* Ga$_{3}$AlP$_{2}$As$_{2}$ in P3m1, +2.4% uniaxial strain along [1-100]: DFT (LDA) theoretical VBM–CBM gap 0.66 eV